Calculated properties

Crystal & Case & Functional & Remark & Result \\
\hline
α-cristobalite SiO₂(101) with a surface NH₂ density of 4.9 nm⁻² & band of the Si-N stretch of NH2 bonded to Hf and Si (mixed with the motion of the slab's own bonds; 2 modes per cell) at the reacting site after the step N-H* + HfCl4 → N-HfCl3* + HCl, simulation cell of 1.6 nm² & rev-vdW-DF2 & one of several forms of this termination; the product may have lower forms & mean length of the stretching bonds 1.752 Å \\
H-capped (001) face of silicon with 2×1 periodicity & band of the Si-H stretch of SiH bonded to three Si (one mode per cell) at the reacting site after the step BH3(g) + H* → BH2* + H2(g) (at a surface Ge atom next to Si), simulation cell of 2.4 nm² & r2SCAN+rVV10 & the product may have lower forms & mean length of the stretching bonds 1.486 Å; Cartesian force constant between the bond's two atoms (along the bond) 16.6 eV/Å² \\